First-principles data

## amorphous indium gallium oxide with an atomic In:Ga ratio of 1:1, O atom (neighbours Ga at 1.94 Å (which has 3 O), Ga at 2.08 Å (5 O), In at 2.24 Å (6 O), In at 2.26 Å (6 O); 2.79 Å from the defect) at an O vacancy holding two H (charge +1; as H2; the missing O was bonded to 1 In and 2 Ga; nearest metals Ga at 1.8 Å, In at 2.1 Å, Ga at 3.0 Å, Ga at 3.0 Å and Ga at 3.2 Å)
r2SCAN results
remark: a learned potential made the glass; it may ionize in a larger cell; this form is never the stable one in HSE06
site-projected s spin magnetisation (PAW sphere): 0.005 electrons
atomic p spin population (PAW sphere): 0.032 electrons

## m-HfO2 (-101) slab in vacuum (P21/c, 8 cation layers), double-sided H2O adsorption, 2 per side per 35 Å² cell
one-shot HSE06 on r2SCAN+rVV10 orbitals and geometries results
remark: not checked against measurements
energy with respect to the bulk monoclinic (P21/c) phase and isolated H2O at 0 K: 36.3 meV per cation

## (101) face of alpha-cristobalite SiO2 carrying 4.9 hydroxyls per square nanometre as single silanols, F atom (in F3Ge; bonded to Ge; one of 3 alike) of reacted GeF4 (split into F3GeHO (with OH from the slab, with no bond to the surface) and F (on Si)), surface coverage 0.61 nm⁻²
r2SCAN on r2SCAN+rVV10 geometries results
remark: other products may be lower
Q_Bader of F (ground state): -0.69 e
QTAIM charge of F in the presence of the core hole, including the hole's charge: 0.06 e
gain in QTAIM electron population of the adsorbate due to the core hole (exaggerates the charge transfer): 0.16
range of initial-state F 1s core-level shifts among like atoms (max − min): 0.20 eV

## 2,2,6,6-tetramethyl-3,5-heptanedione (enol) adsorbed on amorphous Si3N4 with 4.3 NH2 and 4.3 NH per nm², coverage 0.43 per nm², intact
HSE06-D3//r2SCAN+rVV10 results
remark: not checked against measurements; one small patch, and a learned potential made the glass; the surface is metastable, as it has a lower form; at best metastable, as a reacted form is lower in r2SCAN+rVV10
adsorption energy (negative if bound): -0.91 eV

## the reaction O2* → 2 O* on Ir(111) precovered with 9.7 O per nm², 1.03 nm² cell
harmonic transition-state theory on RPBE//rev-vdW-DF2 results
remark: the barrier may be too high, as the path starts above the reactants' lowest state; the layer rearranges into a higher form than its reference, and a lower one may exist; the search may have missed a lower arrangement of the layer; any barrier to entering the layer is left out
decadic logarithm of the reactive sticking coefficient at 300 °C in the absence of blocking by the layer: -11.1

## ZnGaInO4 (space group P2/m), Ga vacancy defect (Vac_Ga), Ga and Zn ordered in rows, charge 0, spin 1/2, about C1 symmetry, nucleus: In with 6 O at 2.15 to 2.22 Å, 3.88 Å from the atom with the most spin
HSE06 results
remark: the state is in doubt; the isotropic part lacks core polarization
¹¹⁵In HFC tensor principal value closest to zero: -2.87 MHz
indium-115 hyperfine tensor eigenvalue with the second-largest absolute value: -3.76 MHz
A(¹¹⁵In) principal value (largest in magnitude): -3.87 MHz

## ZnO (space group P63mc), decohesion between adjacent (10-10) planes, hexagonal wurtzite, split between atomic layers originally 1.87 Å apart, Zn and O in both surface layers
r2SCAN results
remark: not checked against measurements
Griffith work of fracture after relaxation in a 1×1 in-plane cell (both fracture surfaces together): 2.21 J/m^2
unrelaxed cleavage energy (total for both faces): 2.92 J/m^2
σ_max of the rigid traction–separation curve: 23.3 GPa
crack opening at the maximum of the traction–separation curve: 0.45 Å
unrelaxed work of separation per bond broken: 1.54 eV

## protolytic elimination of HF from SiF4 + HCl to form SiClF3 in the gas phase
ωB97X-D3(BJ) results
entropy of activation at 298 K with respect to the free reactants (singlet channel, 1 bar standard state): -126.8 J/(mol K)
ZPE contribution to ΔH‡ relative to the separated reactants on the singlet surface: 0.0 kJ mol⁻¹